Simulation summary

Q: What does DFT (LDA) give for CoCuAl6 in P-6m2, #187 (remark: doubtful)?
A: The average DOS within approximately ±0.2 eV of the Fermi level is 0.409 states/eV per atom.

Task: estimate the DFT-PBEsol result for BaSr4Sc in Amm2, #38.
Answer: average DOS within approximately ±0.2 eV of the Fermi level 1.893 states/eV per atom